Calculated properties

| Crystal | System | Theory | Remark | Result |
|---|---|---|---|---|
| amorphous (SiO2)0.66(MgO)0.34 | - | r2SCAN with HSE06's shift | a learned potential made the glass | calculated Tauc-plot optical bandgap 6.272 eV; real part of the refractive index at 633 nm 1.543 |
| amorphous Si35B11C46N8 (at.%, mass density 2.866 g cm⁻³) | - | r2SCAN+rVV10 | a learned potential made the glass | pressure P -1.7 GPa |
| amorphous Ga2O3 | Sn on Ga's site, mean over sites | HSE06 hybrid DFT | this method missed its lab check; a learned potential made the glass | vertical transition level (0 → +1) relative to the valence band maximum 1.79 eV; vertical transition level (0 → +1), depth below the conduction band minimum 1.94 eV; vertical transition level (-1 → 0) relative to the valence band maximum 1.63 eV; vertical transition level (-1 → 0), depth below the conduction band minimum 2.12 eV |
| a-La11Nb9.6Zr9.6Bi4.1O65.8 | - | r2SCAN+rVV10 | a learned potential made the glass | amorphous limit of thermal conductivity (Cahill–Pohl) at 300 K 0.80 W/(m K); high-temperature k_min from the Cahill model 0.87 W/(m K); P-wave velocity VP 4.56 km s⁻¹; shear wave speed 2.38 km s⁻¹ |
| amorphous Ge36Si14Se50 | - | r2SCAN+rVV10 | a learned potential made the glass | electronic dielectric constant 10.3; static dielectric constant 16.4 |
| amorphous Al50N50 (at.%) | interstitial N, mean over sites | HSE06 hybrid DFT | this method failed its lab check in oxides; a learned potential made the glass | triple acceptor level (2-/3-) above Ev 2.11 eV; triple acceptor level (2-/3-) below Ec 1.41 eV; transition level (+/-) above Ev 1.09 eV; transition level (+/-) below Ec 2.43 eV; transition level (-/3-) above Ev 2.51 eV; transition level (-/3-) below Ec 1.00 eV |
| amorphous (SiO2)0.544(Al2O3)0.183(MgO)0.272 | - | r2SCAN+rVV10 | a learned potential made the glass | amorphous limit of thermal conductivity (Cahill–Pohl) at 300 K 1.2 W/(m K); high-temperature k_min from the Cahill model 1.5 W/(m K); P-wave velocity VP 6.65 km s⁻¹; shear wave speed 3.73 km s⁻¹ |
| amorphous Hf0.51La0.29Sc0.2O0.702N0.702 | - | r2SCAN+rVV10 | a learned potential made the glass | specific heat capacity in the harmonic approximation at 500 K 0.337 kJ/(kg K); specific heat capacity in the harmonic approximation at 600 K 0.347 kJ/(kg K) |
| amorphous Hf0.54Mg0.38Sr0.08O1.405N0.09 | - | r2SCAN+rVV10 | a learned potential made the glass | amorphous limit of thermal conductivity (Cahill–Pohl) at 300 K 0.94 W/(m K); high-temperature k_min from the Cahill model 1.1 W/(m K); P-wave velocity VP 4.98 km s⁻¹; shear wave speed 2.62 km s⁻¹ |
| amorphous Si89H11 at 2.263 g/cm³ | - | r2SCAN+rVV10 | a learned potential made the glass; this method failed its lab check; its conductivities tend to be low | κAF(600 K) 0.756 W/(m K) |
| amorphous (SiO2)0.785(P2O5)0.105(SrO)0.11 | - | r2SCAN meta-GGA | a learned potential made the glass | static dielectric constant 4.825 |
| W64B36 glass (at.%) | - | r2SCAN meta-GGA | a learned potential made the glass | density ρ 16.0 g/cm3 |
| amorphous Ge9Si14Se77 (at.%) | - | r2SCAN+D3 | a learned potential made the glass | calculated Eg (without band tails) 1.948 eV |
| amorphous (Ga2O3)0.213(In2O3)0.206(SnO2)0.411(ZnO)0.17 | - | r2SCAN+rVV10 | a learned potential made the glass | average Born effective charge of Ga 3.03 e; average Born effective charge of In 3.33 e; average Born effective charge of O -2.09 e; average Born effective charge of Sn 4.04 e; average Born effective charge of Zn 2.20 e |
| amorphous Ge40Te8Se52 (at.%) | - | r2SCAN+rVV10 | a learned potential made the glass | electronic dielectric constant 8.72; static dielectric constant 15.3 |
| amorphous (HfO2)0.809(La2O3)0.093(SiO2)0.098 | - | r2SCAN+rVV10 | a learned potential made the glass | density ρ 8.27 g/cm3 |